chalcopyrite CdSnAs2 (I-42d), +3% uniaxial strain along [110], other dimensions held by HISS (remark: doubtful: the k-mesh, or the interpolation on it, may be too coarse) -> energy relative to the unstrained cell 9.007 meV/atom, uniaxial stress, positive in tension 3.193 GPa
Ag2In2Zr2Te3Se3 (No. 6) by HSE12 (remark: doubtful: it includes the strain energy of another functional's geometry) -> energy of mixing from AgInZrTe3 and AgInZrSe3 in the P21/m structure 28.34 meV/atom
Hf3Ni2IrCu3Al3 (No. 44) by HSE06 -> density of states within about 0.4 eV of the Fermi level 0.367 states/eV per atom, energy of mixing from HfIrCuAl and HfNiCuAl in the F-43m structure 5.879 meV/atom
SiPtO4 (No. 10) by AM05 (remark: without LO-TO splitting) -> highest zone-center phonon frequency 843 cm-1